DFT results

When Zn on Si's site next to Zn on Si's site in diamond cubic Si (Fd-3m) (charge +1, spin 1/2, about C2h symmetry) is calculated with HSE06 (remark: probably depends on the cell's size; sensitive to the k-mesh), the N↑ − N↓ summed over all Si atoms is 0.89 electrons and the N↑ − N↓ summed over all Zn atoms is 0.11 electrons.
When gaseous In(OH2) (name: aquaindium) is calculated with ωB97M-V//ωB97X-D3(BJ) (remark: not checked against measurements), the IP_vert is 5.05 eV, the adiabatic ionization energy is 5.02 eV, the adiabatic electron affinity (AEA) with the anion as a loose complex of fragments is 0.45 eV and the VDE (fragmented anion, loosely held together) is 0.56 eV.
When a Zn atom (with a share of the trapped electrons; neighbours O at 1.96 and 2.01 Å; nearest metal Zn at 2.53 Å; 1.6 Å from the defect) at an O vacancy (charge 0; the missing O was bonded to 4 Zn; nearest metals Zn at 1.5 Å, Zn at 1.6 Å, Zn at 2.3 Å, Zn at 2.4 Å and Zn at 3.6 Å) in amorphous Ga-Zn oxide (Ga:Zn = 1:5) is calculated with r2SCAN (remark: such values missed their lab check; a learned potential made the glass), the ⁶⁷Zn quadrupole coupling constant (C_Q) is 40.0 MHz and the quadrupolar asymmetry parameter ηQ is 0.67.
When dissociative electron attachment to gas-phase InH(NH2)2 producing InH(NH2)⁻ and NH2 is calculated with PBE0-D3(BJ)//ωB97X-D3(BJ) (remark: not checked against measurements; a structure keeps a stray imaginary mode), the reaction threshold energy from thermochemistry at 0 K is 1.59 eV.